Relaxed structures from a DFT study of interstitial H near the interface of amorphous Al2O3 on amorphous Si3N4

They can include metastable forms and reference structures, such as a clean host or a free molecule. Learned potentials proposed many of the starting structures, and made any amorphous part.

A periodic cell (Al52HN72O78Si54, net moment 1 μB), relaxed in r2SCAN:
257
Lattice="11 0 0 0 11 0 0 0 22.616" pbc="T T T"
Si 0.9 6.208 0.115
Si 5.838 1.124 0.232
N 6.624 2.655 0.214
O 0.127 4.756 0.254
N 4.557 4.823 0.252
N 10.745 1.933 0.424
O 0.069 7.538 0.519
N 0.13 10.255 0.46
Si 10.181 8.891 0.738
N 2.297 3.236 0.783
Si 6.02 4.164 0.763
Al 1.989 9.915 0.775
Al 8.815 2.355 0.96
O 8.605 0.552 1.097
Si 3.182 1.753 1.078
N 2.288 6.078 1.065
N 1.982 0.628 1.349
Si 3.174 4.624 1.256
Si 3.392 7.346 1.355
N 6.912 9.143 1.39
Si 0.314 0.675 1.527
N 8.795 6.027 1.657
N 6.066 0.573 1.817
N 2.553 8.689 1.988
Si 7.502 10.717 2.007
N 6.446 4.646 2.336
N 9.523 8.986 2.272
N 4.74 6.991 2.355
N 4.061 1.898 2.543
Si 5.894 8.339 2.538
Si 8.693 7.473 2.626
N 8.848 3.15 2.678
Si 8.164 4.731 2.661
N 3.678 4.506 2.954
Si 4.883 0.4 3.063
N 10.938 0.322 3.156
Si 5.114 5.453 3.159
N 4.869 9.567 3.161
N 7.126 7.465 3.344
Si 3.222 9.276 3.463
Si 9.713 10.131 3.596
N 8.106 10.789 3.64
Si 3.381 2.955 3.712
N 2.889 10.95 3.889
N 1.7 2.507 3.967
N 9.539 7.21 4.038
Si 1.359 0.837 4.056
N 0.392 4.927 4.116
Si 8.872 3.101 4.437
N 8.438 4.972 4.439
N 5.624 0.738 4.547
Si 10.182 5.818 4.692
Si 7.24 6.421 4.714
N 5.698 5.639 4.78
Si 7.225 0.445 4.978
Si 0.723 3.568 4.976
N 2.748 8.787 5.1
N 10.055 9.502 5.162
N 7.69 2.2 5.289
N 4.034 2.808 5.34
N 10.246 2.795 5.49
Si 9.354 7.967 5.584
Si 2.747 10.486 5.596
N 1.192 0.233 5.677
Si 4.907 1.409 5.9
N 7.649 7.468 5.987
N 10.265 6.671 6.217
N 7.213 10.309 6.333
Si 5.201 5.533 6.416
Si 10.894 10.422 6.356
N 1.501 3.724 6.515
Si 2.948 7.822 6.47
N 3.837 0.286 6.614
Si 3.173 3.447 6.692
N 4.637 7.247 6.696
Si 7.192 2.92 6.807
N 9.746 0.509 7.034
N 3.788 4.962 7.051
Si 7.19 8.664 7.077
N 6.062 1.656 7.183
Si 10.043 2.171 7.172
N 1.847 6.724 7.231
N 6.292 4.396 7.253
Si 8.371 10.693 7.539
Si 0.171 6.494 7.581
N 0.45 9.427 7.623
N 8.791 8.995 7.667
N 8.634 2.894 7.82
N 3.187 8.984 7.815
N 3.502 2.526 8.118
Si 0.877 3.918 8.144
Si 3.537 0.833 8.215
Si 4.559 8.002 8.224
Si 2.934 5.834 8.251
N 0.259 2.37 8.471
N 10.692 5.062 8.477
N 6.185 8.43 8.547
Si 10.164 8.855 8.619
Si 1.831 9.647 8.628
N 2.057 0.315 8.812
Si 6.274 1.127 8.826
N 7.622 0.055 9.041
Si 6.051 4.081 9.039
N 10.689 7.364 8.97
N 2.152 4.59 9.075
N 4.778 0.488 9.371
N 3.821 6.888 9.377
Si 8.304 3.263 9.485
N 6.714 2.565 9.574
Si 3.27 3.422 9.595
N 7.517 4.834 9.581
Si 1.189 1.523 9.678
N 4.671 4.311 9.997
Si 10.585 6.034 9.959
N 9.915 9.783 9.975
Si 6.188 8.447 10.287
N 1.609 9.142 10.261
Si 8.386 10.334 10.433
N 2.343 2.436 10.623
Al 3.07 8.114 10.697
N 9.359 3.083 10.827
O 6.284 6.76 10.835
N 4.695 9.11 10.832
Si 7.672 5.771 10.903
O 9.22 6.223 10.922
Si 4.585 10.853 10.941
N 0.278 0.823 10.971
Si 0.302 10.033 10.958
Al 4.575 5.799 11.054
O 0.729 5.918 11.066
N 7.466 9.062 11.198
Si 9.848 1.602 11.562
N 8.651 0.445 11.664
O 3.254 0.094 11.938
O 3.439 6.904 11.945
N 5.671 0.444 12.123
Al 2.637 1.75 12.309
Al 9.198 3.996 12.448
O 7.655 4.996 12.432
O 10.985 9.567 12.429
O 4.959 5.136 12.787
Al 0.923 5.794 12.769
Al 7.346 0.301 12.882
Al 7.272 8.457 12.974
O 3.967 2.757 13.07
O 9.832 2.319 13.188
O 1.966 4.431 13.343
O 10.54 4.72 13.267
Al 5.351 1.779 13.432
Al 4.7 10.264 13.391
O 6.122 7.242 13.476
Al 4.267 7.285 13.487
O 1.42 1.693 13.703
O 1.151 7.188 13.705
Al 9.917 9.709 13.713
Al 6.466 5.485 13.805
O 8.849 8.259 13.8
O 7.088 1.777 13.916
Al 0.599 3.349 13.899
Al 3.663 4.39 13.917
O 3.884 8.888 13.929
O 6.585 9.847 13.898
O 8.72 10.891 14.244
O 4.493 0.606 14.502
Al 8.786 1.691 14.827
O 3.791 6.152 14.756
O 0.251 9.851 14.898
Al 0.978 0.524 15.033
Al 0.864 8.19 15.011
O 7.838 5.954 15.069
O 5.939 4.261 15.153
Al 8.787 7.404 15.39
O 8.733 3.402 15.474
O 3.372 3.661 15.649
Al 7.427 10.241 15.558
O 10.478 1.24 15.702
O 0.53 3.552 15.682
O 10.501 7.376 15.938
O 2.318 0.12 16.096
Al 4.221 0.253 16.21
Al 7.46 4.548 16.16
Al 3.075 6.747 16.215
O 2.175 8.265 16.194
O 8.066 8.746 16.345
O 8.131 0.834 16.422
Al 4.928 3.444 16.49
O 5.992 10.634 16.502
Al 10.043 3.55 16.64
O 1.735 5.66 16.585
Al 1.956 3.903 16.676
O 4.862 1.745 16.915
Al 0.137 6.255 17.142
Al 9.892 0.784 17.341
Al 6.6 1.286 17.3
O 9.744 5.163 17.348
Al 2.282 9.709 17.25
O 6.826 3.153 17.351
O 6.803 5.636 17.561
O 4.132 6.805 17.624
O 3.921 10.115 17.63
O 9.57 2.46 17.956
O 4.561 4.154 18.098
Al 5.828 6.941 18.145
O 9.528 10.181 18.076
Al 8.2 8.933 18.215
O 1.491 3.414 18.32
O 0.467 0.785 18.353
O 6.347 8.57 18.385
O 1.286 9.242 18.582
Al 5.395 10.09 18.601
Al 6.338 4.267 18.721
O 0.729 6.399 18.78
O 8.945 7.431 18.84
O 6.679 0.37 18.862
Al 9.203 5.738 19.344
Al 3.638 6.184 19.25
Al 10.952 10.279 19.284
Al 1.463 1.897 19.402
Al 9.215 3.111 19.526
Al 4.017 3.354 19.647
O 7.918 4.444 19.607
O 3.266 1.769 19.687
O 10.34 4.428 19.775
O 5.333 6.219 19.85
Al 1.188 7.783 19.799
Al 1.091 4.77 19.894
O 2.993 7.674 19.942
O 2.942 4.774 19.988
O 7.995 9.427 20.122
O 5.698 3.432 20.2
O 4.522 10.091 20.192
Al 7.888 0.284 20.289
O 8.096 2.068 20.367
O 10.85 8.78 20.413
O 9.776 0.245 20.467
H 6.559 7.972 20.504
Al 9.224 8.15 20.613
O 1.391 0.54 20.701
O 1.057 3.141 20.931
Al 3.308 0.362 20.957
O 1.104 6.303 21.12
O 9.117 6.422 21.084
Al 3.858 8.7 21.087
Al 7.233 3.406 21.222
O 6.299 7.931 21.438
Al 10.927 0.526 21.706
O 6.755 0.052 21.798
Al 5.364 6.229 21.794
O 2.75 9.766 21.856
O 6.872 5.21 22.195
Al 7.195 9.303 22.232
O 8.817 3.706 22.281
O 8.932 8.773 22.298
N 4.188 1.181 22.405
O 4.136 7.542 22.433
Al 8.768 5.457 22.523
Si 0.797 3.263 22.577

A periodic cell (Al52HN72O78Si54, net moment 1 μB), relaxed in r2SCAN:
257
Lattice="11 0 0 0 11 0 0 0 22.616" pbc="T T T"
Si 0.961 6.232 0.136
Si 5.845 1.07 0.202
N 6.658 2.609 0.223
O 0.081 4.786 0.203
N 4.592 4.838 0.299
N 10.723 1.926 0.405
N 0.123 10.226 0.437
O 0.012 7.493 0.506
Si 10.137 8.881 0.711
Al 2.012 9.897 0.74
N 2.276 3.23 0.803
Al 8.711 2.339 0.937
O 8.597 0.524 1.086
Si 3.199 1.751 1.081
Si 5.603 3.675 1.118
N 2.215 6.011 1.215
N 1.975 0.62 1.3
Si 3.184 4.593 1.291
N 6.877 9.107 1.367
Si 0.309 0.656 1.51
Si 3.286 7.321 1.463
N 8.771 6.002 1.654
N 6.064 0.553 1.81
N 2.453 8.682 2.041
Si 7.495 10.668 1.977
N 9.494 8.971 2.255
N 6.383 4.582 2.378
N 4.691 6.975 2.403
Si 5.856 8.324 2.534
N 3.999 1.806 2.614
Si 8.093 4.704 2.624
Si 8.663 7.454 2.612
N 8.803 3.13 2.663
N 3.657 4.469 3.01
N 10.915 0.308 3.141
Si 4.898 0.365 3.061
N 4.814 9.555 3.143
Si 5.087 5.436 3.202
N 7.095 7.437 3.334
Si 3.16 9.281 3.484
Si 9.694 10.114 3.584
N 8.082 10.756 3.63
Si 3.351 2.912 3.75
N 2.807 10.924 3.919
N 1.668 2.49 3.987
N 9.518 7.198 4.025
Si 1.31 0.824 4.077
N 0.366 4.911 4.113
Si 8.841 3.095 4.423
N 8.413 4.958 4.425
N 5.607 0.697 4.561
Si 10.147 5.797 4.676
Si 7.225 6.405 4.715
N 5.682 5.637 4.811
Si 7.215 0.419 4.974
Si 0.695 3.558 4.983
N 2.721 8.779 5.131
N 10.035 9.492 5.162
N 7.667 2.182 5.286
N 4.016 2.776 5.367
N 10.217 2.786 5.49
Si 9.345 7.95 5.563
Si 2.696 10.481 5.614
N 1.147 0.245 5.71
Si 4.888 1.373 5.912
N 7.641 7.464 5.982
N 10.248 6.656 6.207
N 7.198 10.296 6.344
Si 5.183 5.521 6.436
Si 10.861 10.409 6.369
N 1.481 3.715 6.523
Si 2.93 7.814 6.492
N 3.806 0.265 6.63
Si 3.154 3.431 6.707
N 4.617 7.234 6.717
Si 7.171 2.899 6.805
N 9.717 0.497 7.049
N 3.768 4.948 7.065
Si 7.184 8.651 7.081
N 6.043 1.636 7.196
Si 10.024 2.158 7.169
N 6.27 4.374 7.263
N 1.826 6.717 7.251
Si 0.145 6.484 7.58
N 0.432 9.418 7.635
Si 8.345 10.685 7.557
N 8.767 8.993 7.698
N 8.614 2.879 7.82
N 3.173 8.969 7.845
N 3.481 2.514 8.135
Si 3.518 0.822 8.229
Si 0.86 3.908 8.15
Si 4.548 7.991 8.239
Si 2.915 5.824 8.262
N 0.24 2.36 8.48
N 10.675 5.053 8.485
N 6.174 8.418 8.557
Si 10.146 8.85 8.632
Si 1.813 9.639 8.64
N 2.039 0.306 8.831
Si 6.257 1.118 8.84
Si 6.035 4.065 9.042
N 10.658 7.353 8.973
N 7.607 0.051 9.064
N 2.133 4.581 9.087
N 4.762 0.48 9.386
N 3.813 6.874 9.393
Si 8.292 3.249 9.481
N 6.701 2.555 9.589
Si 3.254 3.415 9.606
N 7.507 4.822 9.572
Si 1.174 1.52 9.689
N 4.659 4.301 10.005
Si 10.577 6.025 9.962
N 9.912 9.78 9.991
Si 6.188 8.439 10.293
N 1.598 9.134 10.274
Si 8.381 10.328 10.446
N 2.327 2.434 10.639
Al 3.063 8.115 10.699
N 9.351 3.074 10.824
O 6.289 6.749 10.841
Si 7.661 5.747 10.896
O 9.214 6.186 10.941
N 4.697 9.103 10.851
N 0.269 0.824 10.989
Al 4.559 5.802 11.041
Si 0.299 10.034 10.97
Si 4.582 10.848 10.956
O 0.722 5.925 11.07
N 7.47 9.048 11.203
Si 9.841 1.602 11.574
N 8.657 0.429 11.689
O 3.425 6.906 11.949
O 3.255 0.097 11.954
N 5.677 0.447 12.13
Al 2.644 1.756 12.32
Al 9.228 4.016 12.425
O 7.654 4.968 12.422
O 0 9.571 12.445
O 4.965 5.165 12.775
Al 0.944 5.81 12.77
Al 7.35 0.323 12.903
Al 7.29 8.476 12.981
O 3.981 2.775 13.065
O 9.821 2.337 13.192
O 1.985 4.45 13.349
O 10.56 4.728 13.269
Al 5.351 1.786 13.431
Al 4.724 10.266 13.408
Al 4.292 7.281 13.467
O 6.149 7.252 13.471
O 1.426 1.715 13.719
O 1.154 7.199 13.717
Al 9.919 9.749 13.713
Al 6.487 5.493 13.784
O 8.872 8.287 13.795
O 7.086 1.804 13.926
Al 0.625 3.378 13.926
Al 3.685 4.408 13.922
O 3.922 8.88 13.942
O 6.61 9.864 13.904
O 8.734 10.928 14.269
O 4.48 0.623 14.493
O 3.802 6.168 14.743
Al 8.806 1.726 14.852
O 0.253 9.886 14.9
O 7.892 5.957 15.008
Al 0.862 8.225 15.005
Al 0.991 0.551 15.059
O 5.952 4.271 15.1
Al 8.812 7.418 15.38
O 8.768 3.434 15.502
O 3.395 3.679 15.64
Al 7.466 10.276 15.574
O 10.501 1.281 15.723
O 0.564 3.591 15.705
O 10.522 7.395 15.943
O 2.334 0.143 16.11
Al 7.462 4.568 16.131
Al 4.254 0.29 16.211
Al 3.09 6.796 16.187
O 2.167 8.302 16.184
O 8.11 8.77 16.326
O 8.166 0.884 16.449
O 6.028 10.727 16.448
Al 4.963 3.481 16.5
O 1.778 5.699 16.619
Al 10.079 3.578 16.677
Al 2.002 3.942 16.693
O 4.86 1.784 16.926
Al 0.191 6.313 17.172
Al 6.614 1.351 17.311
O 6.786 3.238 17.339
Al 2.335 9.727 17.26
Al 9.909 0.815 17.368
O 9.826 5.198 17.378
O 6.834 5.718 17.404
O 4.17 6.9 17.544
O 3.982 10.126 17.592
O 9.586 2.49 17.989
Al 5.887 7.028 18.037
O 4.505 4.212 18.055
O 9.581 10.185 18.061
Al 8.222 8.963 18.232
O 0.496 0.806 18.349
O 1.51 3.435 18.323
O 6.388 8.655 18.267
O 1.37 9.267 18.615
Al 5.425 10.123 18.624
Al 6.294 4.494 18.751
O 0.743 6.445 18.828
O 8.974 7.447 18.836
O 6.71 0.413 18.853
Al 3.78 6.187 19.195
Al 9.299 5.755 19.306
Al -0.001 10.29 19.289
Al 1.483 1.91 19.411
Al 9.162 3.161 19.543
O 7.953 4.528 19.518
Al 4.035 3.371 19.621
O 5.515 6.125 19.554
O 3.272 1.787 19.688
O 10.379 4.417 19.806
Al 1.144 4.789 19.891
Al 1.319 7.817 19.852
O 2.985 4.817 19.955
O 3.148 7.662 19.953
O 8.011 9.442 20.103
O 5.705 3.467 20.158
O 4.529 10.15 20.16
Al 7.89 0.321 20.311
O 9.781 0.281 20.441
O 8.073 2.131 20.424
O 10.894 8.782 20.415
Al 9.245 8.162 20.595
O 1.391 0.521 20.689
Al 3.323 0.327 20.946
O 1.098 3.149 20.939
O 9.204 6.407 21.09
H 7.415 5.971 21.219
O 1.207 6.32 21.158
Al 4.105 8.669 21.151
Al 7.158 3.529 21.288
O 5.891 8.043 21.475
Al 10.924 0.513 21.698
O 6.742 0.014 21.782
O 6.859 5.444 21.816
O 2.846 9.729 21.85
Al 5.327 6.357 22.118
Al 7.067 9.2 22.148
O 8.766 3.757 22.308
O 8.877 8.738 22.279
N 4.191 1.166 22.401
O 3.892 7.477 22.544
Si 0.797 3.233 22.572
Al 9.248 5.401 22.602

A periodic cell (Al52HN72O78Si54, charge -1), relaxed in r2SCAN:
257
Lattice="11 0 0 0 11 0 0 0 22.616" pbc="T T T"
Si 5.843 1.11 0.19
N 6.582 2.677 0.206
Si 0.868 6.192 0.178
O 0.117 4.726 0.263
N 4.504 4.87 0.277
N 10.752 1.939 0.415
O 0.065 7.559 0.523
N 0.183 10.278 0.473
Si 5.98 4.202 0.734
Si 10.201 8.937 0.724
N 2.299 3.226 0.822
Al 2.021 9.933 0.814
Al 8.811 2.371 0.946
O 8.627 0.573 1.079
Si 3.2 1.758 1.091
Si 3.139 4.627 1.309
N 2.151 6.014 1.269
N 6.945 9.059 1.331
N 2.001 0.646 1.416
Si 3.254 7.312 1.43
Si 0.329 0.692 1.526
N 8.771 6.055 1.635
N 6.096 0.532 1.77
Si 7.532 10.655 1.916
N 2.472 8.691 2.065
N 6.435 4.668 2.318
N 9.537 9.011 2.267
N 4.688 6.998 2.364
Si 5.862 8.335 2.49
N 4.097 1.889 2.556
Si 8.151 4.753 2.632
Si 8.639 7.52 2.579
N 8.843 3.171 2.665
Si 4.94 0.402 3.024
N 3.692 4.492 2.993
N 4.852 9.585 3.114
N 10.927 0.352 3.16
Si 5.11 5.464 3.155
N 7.089 7.483 3.344
Si 3.21 9.303 3.474
Si 9.713 10.148 3.579
N 8.095 10.77 3.602
Si 3.404 2.941 3.722
N 2.869 10.961 3.914
Si 1.356 0.849 4.048
N 1.715 2.517 3.979
N 9.491 7.217 4.007
N 0.388 4.939 4.114
Si 8.87 3.117 4.418
N 8.437 4.98 4.427
N 5.631 0.719 4.542
Si 10.164 5.83 4.656
Si 7.245 6.441 4.7
N 5.706 5.646 4.782
Si 7.238 0.432 4.942
Si 0.729 3.581 4.967
N 2.762 8.81 5.127
N 10.053 9.516 5.158
N 7.697 2.198 5.277
N 4.051 2.796 5.356
N 10.248 2.811 5.485
Si 9.356 7.975 5.542
Si 2.733 10.511 5.599
N 1.181 0.263 5.691
Si 4.918 1.391 5.895
N 7.66 7.478 5.989
N 10.278 6.694 6.185
N 7.223 10.316 6.327
Si 5.208 5.536 6.409
Si 10.893 10.433 6.352
N 1.512 3.736 6.512
Si 2.959 7.841 6.482
N 3.838 0.286 6.626
Si 3.183 3.447 6.692
N 4.641 7.25 6.71
Si 7.195 2.915 6.791
N 9.748 0.518 7.043
N 3.797 4.965 7.055
Si 7.206 8.673 7.074
N 6.067 1.654 7.186
Si 10.048 2.181 7.157
N 1.853 6.74 7.237
N 6.293 4.391 7.252
Si 8.369 10.707 7.538
Si 0.169 6.51 7.559
N 0.458 9.443 7.628
N 8.785 9.018 7.696
N 8.636 2.897 7.813
N 3.2 8.985 7.846
N 3.504 2.535 8.129
Si 0.885 3.931 8.133
Si 3.543 0.842 8.22
Si 2.94 5.843 8.246
Si 4.572 8.003 8.235
N 0.264 2.385 8.469
N 10.697 5.076 8.464
N 6.197 8.432 8.555
Si 10.168 8.872 8.619
Si 1.838 9.657 8.635
N 2.064 0.326 8.826
Si 6.279 1.133 8.827
N 7.626 0.065 9.048
Si 6.05 4.08 9.031
N 10.68 7.373 8.956
N 2.154 4.605 9.076
N 4.785 0.493 9.375
N 3.834 6.885 9.389
Si 8.307 3.265 9.472
N 6.718 2.569 9.579
Si 3.27 3.436 9.598
N 7.518 4.837 9.573
Si 1.193 1.541 9.676
Si 10.589 6.046 9.945
N 4.679 4.312 10.009
N 9.93 9.79 9.987
Si 6.205 8.452 10.29
N 1.615 9.15 10.27
Si 8.397 10.341 10.43
N 2.338 2.46 10.633
Al 3.08 8.124 10.698
N 9.364 3.094 10.815
O 6.302 6.761 10.849
N 4.711 9.112 10.843
Si 7.675 5.76 10.898
O 9.223 6.216 10.922
Si 4.59 10.857 10.942
N 0.282 0.842 10.97
Al 4.575 5.813 11.043
Si 0.315 10.052 10.962
O 0.728 5.943 11.061
N 7.489 9.057 11.199
Si 9.851 1.614 11.555
N 8.655 0.458 11.657
O 3.252 0.113 11.91
O 3.437 6.909 11.95
N 5.683 0.441 12.12
Al 2.655 1.763 12.309
Al 9.227 4.01 12.429
O 7.67 4.987 12.433
O 0.009 9.609 12.443
O 4.968 5.182 12.805
Al 0.943 5.82 12.763
Al 7.362 0.312 12.882
Al 7.313 8.461 12.976
O 3.994 2.78 13.064
O 9.834 2.337 13.176
O 10.564 4.731 13.249
O 1.989 4.457 13.334
Al 5.349 1.766 13.428
Al 4.758 10.241 13.398
O 6.168 7.246 13.484
Al 4.303 7.26 13.484
O 1.435 1.71 13.705
O 1.132 7.206 13.718
Al 9.943 9.716 13.728
Al 6.503 5.492 13.823
O 8.886 8.261 13.807
O 7.087 1.787 13.911
Al 0.626 3.372 13.896
Al 3.681 4.411 13.929
O 3.929 8.87 13.915
O 6.622 9.85 13.88
O 8.746 10.906 14.237
O 4.457 0.6 14.463
Al 8.795 1.705 14.84
O 3.802 6.174 14.783
O 0.267 9.86 14.915
Al 0.884 8.197 15.045
Al 0.995 0.54 15.05
O 5.974 4.277 15.141
O 7.878 5.96 15.071
Al 8.814 7.414 15.414
O 8.757 3.412 15.47
O 3.396 3.687 15.634
Al 7.468 10.246 15.563
O 10.499 1.269 15.706
O 0.562 3.593 15.663
O 10.527 7.381 15.967
O 2.327 0.132 16.107
Al 4.246 0.257 16.189
Al 7.493 4.569 16.192
O 2.203 8.286 16.207
Al 3.112 6.772 16.261
O 8.081 8.747 16.337
O 8.157 0.847 16.416
O 6.014 10.703 16.387
Al 4.961 3.468 16.488
Al 10.081 3.529 16.639
Al 1.989 3.917 16.679
O 1.772 5.685 16.661
O 4.87 1.768 16.864
Al 0.147 6.251 17.18
Al 6.6 1.291 17.28
O 6.831 3.181 17.347
O 9.763 5.149 17.307
Al 2.307 9.728 17.292
Al 9.901 0.774 17.351
O 6.779 5.668 17.539
O 3.971 10.111 17.577
O 4.17 6.838 17.651
O 9.562 2.446 17.941
O 9.524 10.158 18.034
O 4.56 4.16 18.068
O 1.507 3.333 18.249
Al 5.871 6.976 18.25
O 6.321 8.631 18.302
Al 8.169 8.933 18.273
O 0.464 0.752 18.352
O 1.28 9.24 18.592
Al 6.325 4.329 18.737
Al 5.365 10.106 18.682
O 6.649 0.397 18.834
O 0.621 6.409 18.852
O 8.823 7.373 18.876
Al 3.654 6.253 19.285
Al 10.894 10.233 19.281
Al 1.467 1.888 19.389
Al 9.301 5.736 19.393
Al 9.173 3.104 19.501
Al 4.005 3.378 19.618
O 7.936 4.477 19.599
O 3.259 1.8 19.679
O 10.379 4.335 19.715
O 5.354 6.173 19.841
O 2.917 4.806 19.899
Al 1.171 7.794 19.866
Al 1.083 4.8 20.001
O 2.99 7.726 19.951
O 7.972 9.484 20.066
O 4.392 10.195 20.14
O 5.687 3.442 20.177
Al 7.856 0.284 20.325
O 9.778 0.288 20.437
O 8.066 2.079 20.361
O 10.752 8.737 20.367
O 1.39 0.572 20.717
Al 9.067 8.08 20.709
Al 3.286 0.386 20.971
O 1.109 3.167 20.951
O 9.43 6.323 21.107
Al 7.205 3.42 21.221
O 1.178 6.285 21.188
Al 3.943 8.729 21.171
H 7.604 7.507 21.43
O 5.622 8.21 21.458
Al 10.915 0.514 21.704
O 6.725 0.044 21.777
Al 5.269 6.391 21.842
O 2.797 9.816 21.912
Al 7.089 9.032 22.063
O 6.815 5.266 22.18
O 8.773 3.738 22.284
O 8.998 8.996 22.284
N 4.181 1.211 22.407
Al 8.703 5.507 22.486
O 3.731 7.421 22.474
Si 0.814 3.26 22.594
